First-principles data

A Ga atom (bonded to 4 O; 3.41 Å from the defect) at interstitial H (charge -1; as H on metal; nearest metals In at 1.9 Å, In at 2.0 Å, Ga at 3.2 Å, Ga at 3.3 Å and Ga at 3.4 Å) in amorphous InGaZnO4 was studied in HSE06 on r2SCAN geometries (remark: such values missed their lab check; a learned potential made the glass; usually not the lowest form at this charge; includes a lasting rearrangement of the glass), where its ⁷¹Ga quadrupole coupling constant (C_Q) equals 23.7 MHz. an unsupported 6-cation-layer HfO2 (001) slab cleaved from the antipolar Pbca phase (indexed on a 10.0 × 5.2 × 5.0 Å cell, at +3% biaxial strain, bare) was studied in r2SCAN+rVV10 (remark: not checked against measurements; the k-mesh can miss a band edge), where its mean ionization potential (IP) of the top and bottom surfaces equals 8.09 eV, its E_ea averaged over the two sides equals 3.70 eV and its theoretical band gap E_g (counting any surface states) equals 4.39 eV. The reaction O-H* + SiH3(NMe2) → O-SiH3* + HNMe2 (first ligand exchange) on α-cristobalite SiO2(101) with 4.9 single silanols per nm² (1.63 nm² cell) was studied in r2SCAN+rVV10, where its pre-reaction HOMO level of the slab relative to E_vac equals -8.31 eV, its position of the initial slab's lowest empty electronic state relative to E_vac equals -1.59 eV and its change in the supercell dipole moment along the outward surface normal from the pre-reaction surface to the TS equals 0.67 e Å. the reaction Ru(CH3NC(CH3)NCH2)(Me-amd)* → Ru(Me-amd)* + CH3NC(CH3)NCH2* on Ru(0001) (Me-amd: N,N'-dimethylacetamidinate) was studied in harmonic transition-state theory on RPBE//rev-vdW-DF2, where its lg(k_fwd/s⁻¹) at 200 °C equals 13.0, its lg(k_fwd/s⁻¹) at 300 °C equals 13.1, its lg(k_fwd/s⁻¹) at 400 °C equals 13.1 and its log10 k_b (s⁻¹ per site, unit coverages) at 300 °C equals 6.2. Within DD-r2SCAN, the Zn_Si-O_i associate in silicon (in its lowest form at each charge) is found to have a lowest principal value of the force dipole tensor at defect charge q = 0 (positive when it dilates the crystal) of -11.1 eV, an intermediate eigenvalue of the elastic dipole tensor in charge state 0 (positive for lattice expansion) of 10.7 eV and a largest eigenvalue of the defect force-dipole tensor at charge 0 (positive when the defect expands the lattice) of 12.0 eV.